- gas-phase dissociative ionization e⁻ + GeCl2(OEt) → GeCl(OEt) + Cl⁺ + 2 e⁻: ωB97M-V//ωB97X-D3(BJ) (remark: not checked against measurements) 0 K thermochemical threshold energy 14.78 eV
- wurtzite AlN with La on 33.3% of the cation sites, stress-free, one quasi-random Al32La16N48 cell: r2SCAN+rVV10 Al effective coordination number 3.9, mean bond length around Al 1.930 Å, La effective coordination number 4.0, mean bond length around La 2.372 Å, N effective coordination number 3.0, mean bond length around N 1.955 Å